DFT results

| Compound | Space group | Case | Theory | Ionization potential [eV] |
|---|---|---|---|---|
| phenacite-type Ge3N4 (0001) | - | 7.7 Å slab | DFT-LDA | 6.21 |
| GaTe | - | sheet | DFT (PBEsol) | 5.32 |
| M'-YTaO4 (010) | - | 16.3 Å slab | HSE06@PBE | 8.84 |
| Sr2HfTiO6 (100) | I4/m, tetragonal | 11.2 Å slab | DFT (PBEsol) | 6.25 |
| 2H-Si0.5Ge0.5 (10-10) | - | H-capped slab of thickness 10.2 Å | DFT-LDA | 4.47 |
| ZnSiN2 | P3m1 | (11-20) surface, 9.1 Å film | HSEsol | 5.90 |
| CsKSnCl6 (110) | F-43m, cubic | 7.4 Å slab | DFT (PBE) | 7.18 |
| PtS2 | - | neutral S on the Pt site (SPt) in a sheet, 36-atom simulation cell | DFT (PBE) | 5.58 |